Calculated properties

Formula; Symmetry; System; Theory; Remark; Result
calcium lead copper oxide (CaPbCu₄O₆); Pmm2; superlattice, 1/1 stacking; TM; doubtful: it includes the strain energy of another functional's geometry; formation energy from the elements -1.04 eV per atom
hexagonal β-CuCNS; -; -; DFT-HSE06; -; electron effective mass m* 0.79 m0